{"formula": "Ni2Ga2O5 (nickel gallium oxide)", "sg": "Cm", "xc": "r2SCAN+U", "largest atomic moment [μB]": 1.68, "magnetisation [T]": 0.00, "lead of parallel spins over the best other order [meV per magnetic atom]": -43}
{"formula": "Li2CoN (lithium cobalt nitride)", "sg": "Immm", "xc": "PBEsol", "bulk modulus [GPa]": 76}